Calculated properties

According to LAK on r2SCAN geometries, an O atom (bonded to 1 In and 2 Ga at 1.87 to 2.11 Å) in amorphous InGaZnO$_4$ with a low mass density of 5.53 g cm⁻³ (defect-free, quenched sample 7) (remark: such values missed their lab check; a learned potential made the glass) has a ¹⁷O NMR quadrupolar coupling parameter C_Q of 5.57 MHz.
According to HSE06 hybrid DFT, an O$_\text{i}$-Va$_\text{Si}$ pair in 4H-silicon carbide (P6$_3$mc, No. 186) (4H polytype, charge +1, spin 1/2, on the hexagonal site of Si, about Cs symmetry, nucleus: C with 4 Si at 1.88 to 1.89 Å, 2.89 Å from the atom with the most spin) (remark: a lower, rearranged state exists) has an isotropic ¹³C hyperfine coupling constant of 15.7 MHz, a ¹³C anisotropic hyperfine parameter b (A∥ = a + 2b) of 4.31 MHz, an atomic spin population (Voronoi partitioning) of 0.039 electrons, a spin-up minus spin-down s occupation in the atom's PAW sphere of 0.003 electrons and a PAW-sphere p spin population of the atom of 0.022 electrons.